Task: estimate the r2SCAN result for a Mn5Si3(11-22) slab (space group P63/mcm, hexagonal).
Answer: work function Φ 4.27 eV

Q: What does r2SCAN give for a CuPN2(213) slab (space group I-42d, tetragonal) (remark: may be polar)?
A: The specific surface energy is 1.61 J m-2.

Q: What does r2SCAN+U give for Cr2Ti2O7 (space group P21/c)?
A: The ΔHf is -2.83 eV per atom.

Q: What does r2SCAN give for a KCuTiS3(152) slab (space group Cmcm, orthorhombic)?
A: The specific surface energy is 0.39 J m-2.

Q: What does r2SCAN give for CdPt2Ru3O12 (space group Cmmm, orthorhombic)?
A: The calculated electronic band gap is 0.00 eV.

Task: estimate the the study of a magnetic slab (r2SCAN) result for CuMnS2 (space group I-42d, tetragonal).
Answer: increase in the most magnetic element's local moment at the surface -0.21 μB

Q: What does r2SCAN+rVV10 give for Zn2ScTe4 (space group C2/m, monoclinic)?
A: The max. atomic moment is 0.13 μB, the magnetisation μ0M is 0.00 T, the magnitude of the spin polarization at the Fermi level is 0.00 % and the magnetic energy difference ΔE = E_other − EFM (lowest-energy other order) is -12 meV per magnetic atom.

Task: estimate the r2SCAN+rVV10 result for a neutral Te vacancy (VTe) in ordered Ba0.2Sr0.8Te (space group I4/mmm, tetragonal).
Answer: total magnetic moment difference (cell with one vacancy minus perfect cell) 0.00 μB

Q: What does r2SCAN+rVV10 give for ZnHfN2 (space group P3m1, trigonal)?
A: The ΔHf is -1.24 eV per atom.

Q: What does r2SCAN give for ordered Sn0.25Ge0.75O2 (space group Cmmm, orthorhombic)?
A: The bulk modulus B0 is 237 GPa.

Q: What does r2SCAN give for a RuTeSe(001) slab (space group Pbca, orthorhombic)?
A: The ionization potential is 4.99 eV.

Q: What does r2SCAN give for WMn4Ni8Hg8 (space group P4/m, tetragonal) (remark: the magnetic order is undecided)?
A: The magnetic moment per atom is 0.78 μB per atom.